Within r²SCAN+rVV10, the etch step (*O)3SiBr + H2O(g) → (*O)3Si(OH) + HBr(g) (H2O replacing Br) on hydroxylated α-cristobalite SiO2(101) (4.9 OH/nm², single silanols) (1.63 nm² cell) (remark: charges from the smooth valence density) is found to have a Bader charge on the reacting Si in the TS of 3.14 e, a Bader charge on the reacting Br in the TS of -0.70 e, a Bader charge on the reacting O in the TS of -1.40 e and a Bader charge on the reacting H in the TS of 0.69 e.